DFT results

| Compound | Symmetry | Case | Method | Result |
|---|---|---|---|---|
| tetragonal Nb<sub>5</sub>Pd<sub>4</sub>Pt | P4/mmm | - | r²SCAN | states at Fermi level with spin-orbit coupling 0.72 per eV per atom |
| hexagonal Zr<sub>3</sub>Ir<sub>2</sub>AuAl<sub>3</sub> | P-62m | - | r²SCAN | mean interband ε2 from 800 to 2500 nm 25 |
| orthorhombic Sr<sub>8</sub>Rh<sub>3</sub>Ag<sub>2</sub> | Cmmm | - | r²SCAN | reflectance (450 nm) 58 %; reflectance (550 nm) 56 %; reflectance (633 nm) 59 %; reflectance (650 nm) 59 % |
| triclinic C<sub>12</sub>H<sub>20</sub>Ca<sub>2</sub>CuN<sub>6</sub>O<sub>22</sub> | P-1 | - | r²SCAN+U+rVV10 | nearest neighbours (O–H) 0.97 Å; nearest neighbours (C–H) 1.08 Å; nearest neighbours (C–O) 1.23 Å; nearest neighbours (O–N) 1.24 Å; nearest neighbours (C–N) 1.32 Å; nearest neighbours (Cu–O) 1.97 Å |
| trigonal MgCrTeO<sub>6</sub> | P-31c | - | r²SCAN | energy of formation -1.8 eV per atom |
| BaPd2SnP | P4/nmm | 119Sn Mössbauer spectrum | r²SCAN | isomer shift against CaSnO3 or SnO2 (Sn) 2.00 mm/s; quadrupole splitting (Sn) 1.29 mm/s; field gradient Vzz (Sn) -15.5 ×10²¹ V/m²; field gradient's asymmetry (Sn) 0.00 |
| orthorhombic RbPuF<sub>4</sub> | Pnma | - | r²SCAN+U | electrons per atom (filled shells, F 2p) 5.6; band centre from the valence band top (filled shells, F 2p) -5.31 eV |
| orthorhombic LaCuSi<sub>3</sub> | Cmmm | - | r²SCAN | colour CIELAB (L*) 79; colour CIELAB (a*) 1; colour CIELAB (b*) 2; colour CIELAB (C*) 2 |